Crystal & Space group & Case & Theory & Remark & ion-clamped dielectric constant (E$_{g}$ increased to the HSE06 value) & ε$_{static}$ (E$_{g}$ widened to the HSE06 value) \\
\hline
AgGaSi2As2P2 & C2 & carriers: holes & PBEsol, with the gap widened to HSE06's & - & 12.3 & 14.3 \\
W4Te2Se3S3 & R3m & carriers: holes & PBEsol, with the gap widened to HSE06's & - & 11.3 & 11.6 \\
AgMg2AlTe4 & I-42m & carriers: holes & PBEsol, with the gap widened to HSE06's & - & 6.0 & 8.3 \\
3R-CuLaO$_{2}$ & - & - & PBEsol, with the gap widened to HSE06's & - & 4.1 & 12.2 \\
zinc-blende Ge$_{0.5}$Si$_{0.5}$ & - & - & PBEsol, with the gap widened to HSE06's & - & 13.2 & 13.2 \\
hexagonal gallium(III) nitride & - & - & PBEsol, with the gap widened to HSE06's & - & 5.2 & 9.8 \\
Sn$_{3}$AgPt$_{2}$Th$_{2}$Tm & P3m1 & carriers: holes & PBEsol, with the gap widened to HSE06's & 4f levels left out & 25.1 & 27.1 \\
Zn2GeSiN4 & I-4 & carriers: electrons & PBEsol, with the gap widened to HSE06's & - & 4.9 & 9.5 \\